DFT results

the CH3CH2O adsorbate on Mo(110) precovered with acetylacetonate (acac) at an areal density of 2.3 nm⁻² (1.75 nm² cell, acac: acetylacetonate) was studied in RPBE//rev-vdW-DF2 (remark: the same calculation in rev-vdW-DF2 missed its lab check on clean surfaces; the layer has a lower arrangement that the search missed; the clean surface's cell may differ in width), where its change in adsorption energy from the clean surface (positive if weaker) equals 0.50 eV.